First-principles data

compound & space group & system & functional & remark & result & observed \\
\hline
hexagonal Hf1 N6 Ta2 V3 & No. 187 & - & PET-OMat-S (machine-learned potential) & - & min. optical phonon freq. at Γ (imag. as negative) 64.98 cm^-1 & - \\
2H-CuAlO2 & P63/mmc & -4.5% uniaxial strain along [1-100], other dimensions held & HSE06 & - & theoretical min. direct gap 3.811 eV & - \\
AgInS2 & Pmn21 & - & HISS & doubtful & theoretical band-gap energy 0.68 eV & AgInS2 (chalcopyrite, I-42d): band gap = 1.9 eV (298 K, low-temperature form) \\
monoclinic Al3 Rh1 & No. 15 & - & PBEsol & - & DOS within ~0.2 eV of EF 0.380 states/eV per atom; VRH shear modulus G 43.33 GPa; polycrystalline Young's modulus (Hill) 116.8 GPa; Poisson's ratio νH in the Hill approximation 0.347; longitudinal wave velocity of the polycrystalline aggregate 5.945 km/s; polycrystalline transverse sound velocity 2.875 km/s & - \\
orthorhombic ordered Mg0.2Cd0.4Hg0.4Te & No. 44 & - & r2SCAN50 & - & volume per atom 33.9 Å^3/atom & - \\
monoclinic ordered Mg0.5Zn0.5O & No. 12 & - & HSEsol & - & theoretical band-gap energy 3.93 eV & Mg0.5Zn0.5O (alloy): band gap = 4.5 eV (film, metastable solid solution) \\
orthorhombic Pd2 W1 & No. 71 & on the lattice of NbPd2 & TM & - & DOS within ~0.2 eV of EF 0.575 states/eV per atom; mean carrier speed at the Fermi energy 4.774 10⁵ m/s & - \\
monoclinic Bi1 Br3 & No. 12 & -0.5% biaxial strain in the (001) plane & N12 & - & theoretical min. direct gap 2.741 eV & - \\